Calculated properties

methylated amorphous SiO2 as a model for SiOCH, with 2.8 Si–CH3 nm⁻² and 1.4 OH nm⁻², reaction O-H* + IiPr → O* and (IiPr·H)* (IiPr = 1,3-diisopropylimidazol-2-ylidene), 1.45 nm² supercell, gas pressure 10 Pa by transition-state theory on ωB97M-V//r²SCAN+rVV10 (remark: r2SCAN+rVV10 missed its lab check on sticking probabilities; no saddle was found; one patch of a glass that a learned potential made; the product can fall back, so it assumes a further step that takes 1 s; the slab may have a lower form) -> log10 of net reaction events per site per second at 150 °C, disregarding competing reactions 2.2, log10 of net reaction events per site per second at 250 °C, disregarding competing reactions -1.1, log10 of net reaction events per site per second at 350 °C, disregarding competing reactions -3.3, log10 of net reaction events per site per second at 450 °C, disregarding competing reactions -4.9